Within r2SCAN, Zn3Au2Ca3 in Cmcm, #63 is found to have an orbital-resolved DOS at EF for Ca 3d (eV⁻¹ per Ca atom) of 0.58, an orbital-resolved DOS at EF for Au 5d (eV⁻¹ per Au atom) of 0.049 and an orbital-resolved DOS at EF for Zn 3d (eV⁻¹ per Zn atom) of 0.005.

ordered CoGa0.8Al0.2 in P4/mmm, #123 was studied in r2SCAN, where its orbital-resolved DOS at EF for Co 3d (eV⁻¹ per Co atom) equals 0.45, its orbital-resolved DOS at EF for Ga 4s (eV⁻¹ per Ga atom) equals 0.010, its orbital-resolved DOS at EF for Ga 4p (eV⁻¹ per Ga atom) equals 0.11 and its orbital-resolved DOS at EF for Al 3p (eV⁻¹ per Al atom) equals 0.11.

YScNiCu in Amm2 was studied in r2SCAN, where its orbital-resolved DOS at EF for Y 4d (eV⁻¹ per Y atom) equals 0.80, its orbital-resolved DOS at EF for Sc 3d (eV⁻¹ per Sc atom) equals 0.78, its orbital-resolved DOS at EF for Ni 3d (eV⁻¹ per Ni atom) equals 0.26 and its orbital-resolved DOS at EF for Cu 3d (eV⁻¹ per Cu atom) equals 0.063.

CoDyC in P4_2/mmc, #131 was studied in r2SCAN, where its orbital-resolved DOS at EF for Dy 5d (eV⁻¹ per Dy atom) equals 0.079, its orbital-resolved DOS at EF for Co 3d (eV⁻¹ per Co atom) equals 0.52 and its orbital-resolved DOS at EF for C 2p (eV⁻¹ per C atom) equals 0.086.

Within r2SCAN, In6ZnMg5 in Immm, #71 is found to have an orbital-resolved DOS at EF for Zn 3d (eV⁻¹ per Zn atom) of 0.008, an orbital-resolved DOS at EF for In 5s (eV⁻¹ per In atom) of 0.10 and an orbital-resolved DOS at EF for In 5p (eV⁻¹ per In atom) of 0.41.

Within r2SCAN, NiTi7C5 in Cmcm, #63 is found to have an orbital-resolved DOS at EF for Ti 3d (eV⁻¹ per Ti atom) of 0.38, an orbital-resolved DOS at EF for Ni 3d (eV⁻¹ per Ni atom) of 0.33 and an orbital-resolved DOS at EF for C 2p (eV⁻¹ per C atom) of 0.064.

Within r2SCAN, Sn3Pt4LaBa2 in P-4m2, #115 is found to have an orbital-resolved DOS at EF for Ba 5d (eV⁻¹ per Ba atom) of 0.52, an orbital-resolved DOS at EF for La 5d (eV⁻¹ per La atom) of 0.58, an orbital-resolved DOS at EF for La 4f (eV⁻¹ per La atom) of 0.070, an orbital-resolved DOS at EF for Pt 5d (eV⁻¹ per Pt atom) of 0.23, an orbital-resolved DOS at EF for Sn 5s (eV⁻¹ per Sn atom) of 0.040 and an orbital-resolved DOS at EF for Sn 5p (eV⁻¹ per Sn atom) of 0.52.

In2Ni2Ca in C2/m, #12 was studied in r2SCAN, where its orbital-resolved DOS at EF for Ca 3d (eV⁻¹ per Ca atom) equals 0.25, its orbital-resolved DOS at EF for Ni 3d (eV⁻¹ per Ni atom) equals 0.69, its orbital-resolved DOS at EF for In 5s (eV⁻¹ per In atom) equals 0.081 and its orbital-resolved DOS at EF for In 5p (eV⁻¹ per In atom) equals 0.43.

In7Pd2Eu in I4/mmm, #139 was studied in r2SCAN, where its orbital-resolved DOS at EF for Eu 5d (eV⁻¹ per Eu atom) equals 0.50, its orbital-resolved DOS at EF for Eu 4f (eV⁻¹ per Eu atom) equals 0.47, its orbital-resolved DOS at EF for Pd 4d (eV⁻¹ per Pd atom) equals 0.12, its orbital-resolved DOS at EF for In 5s (eV⁻¹ per In atom) equals 0.040 and its orbital-resolved DOS at EF for In 5p (eV⁻¹ per In atom) equals 0.27.

Within r2SCAN, Ga2ScSi in P4/mmm, #123 is found to have an orbital-resolved DOS at EF for Sc 3d (eV⁻¹ per Sc atom) of 0.40, an orbital-resolved DOS at EF for Ga 4s (eV⁻¹ per Ga atom) of 0.073, an orbital-resolved DOS at EF for Ga 4p (eV⁻¹ per Ga atom) of 0.22 and an orbital-resolved DOS at EF for Si 3p (eV⁻¹ per Si atom) of 0.22.

Y6ON5 in C2/m, #12 was studied in r2SCAN, where its orbital-resolved DOS at EF for Y 4d (eV⁻¹ per Y atom) equals 0.22, its orbital-resolved DOS at EF for O 2p (eV⁻¹ per O atom) equals 0.025 and its orbital-resolved DOS at EF for N 2p (eV⁻¹ per N atom) equals 0.037.

La2TiZnAs2O2 in P-4m2 was studied in r2SCAN, where its orbital-resolved DOS at EF for La 5d (eV⁻¹ per La atom) equals 0.24, its orbital-resolved DOS at EF for La 4f (eV⁻¹ per La atom) equals 0.070, its orbital-resolved DOS at EF for Ti 3d (eV⁻¹ per Ti atom) equals 2.24, its orbital-resolved DOS at EF for Zn 3d (eV⁻¹ per Zn atom) equals 0.020, its orbital-resolved DOS at EF for As 4s (eV⁻¹ per As atom) equals 0.003 and its orbital-resolved DOS at EF for As 4p (eV⁻¹ per As atom) equals 0.25.

Within r2SCAN, Cu2ScSi2 in I4/mmm, #139 is found to have an orbital-resolved DOS at EF for Sc 3d (eV⁻¹ per Sc atom) of 0.45, an orbital-resolved DOS at EF for Cu 3d (eV⁻¹ per Cu atom) of 0.060 and an orbital-resolved DOS at EF for Si 3p (eV⁻¹ per Si atom) of 0.16.

Sc5Zr5Bi6 in Amm2 was studied in r2SCAN, where its orbital-resolved DOS at EF for Sc 3d (eV⁻¹ per Sc atom) equals 0.67, its orbital-resolved DOS at EF for Zr 4d (eV⁻¹ per Zr atom) equals 0.82, its orbital-resolved DOS at EF for Bi 6s (eV⁻¹ per Bi atom) equals 0.008 and its orbital-resolved DOS at EF for Bi 6p (eV⁻¹ per Bi atom) equals 0.078.

Within r2SCAN, Cr3Si4 in I4/mmm, #139 is found to have an orbital-resolved DOS at EF for Cr 3d (eV⁻¹ per Cr atom) of 0.75 and an orbital-resolved DOS at EF for Si 3p (eV⁻¹ per Si atom) of 0.047.

Within r2SCAN, Cr2CAs in R-3m is found to have an orbital-resolved DOS at EF for Cr 3d (eV⁻¹ per Cr atom) of 0.36, an orbital-resolved DOS at EF for C 2p (eV⁻¹ per C atom) of 0.086, an orbital-resolved DOS at EF for As 4s (eV⁻¹ per As atom) of 0.021 and an orbital-resolved DOS at EF for As 4p (eV⁻¹ per As atom) of 0.31.